First-principles data

r2SCAN + T-matrix and Boltzmann transport gives the point defect Pt<sub>Si</sub> in 3C-SiC (space group F-43m, cubic) (q = +2, defect density 1×10²⁰ cm⁻³, without phonon-carrier scattering) (remark: this method missed its lab check on dopants that give free carriers; the defect's scattering is probably a little low) a κ<sub>L</sub> at 200 K of 202 W/(m K), a κ<sub>L</sub> at 400 K of 144 W/(m K) and a κ<sub>L</sub> at 600 K of 110 W/(m K).